Calculated properties

DFT (r2SCAN) gives hexagonal HfMn$_{6}$GaSn$_{5}$ (P$\bar{6}$m2, #187) a largest atom-resolved magnetic moment of 3.49 Bohr magnetons, a μ_0M_s of 0.00 T, an absolute value of the spin polarization at E$_{F}$ of 0.00 % and an energy of the lowest non-ferromagnetic order relative to the ferromagnetic state of -22 meV per magnetic atom.
DFT (r2SCAN) predicts that PdZn (Cmmm) has a heat of formation of -0.6 eV atom⁻¹.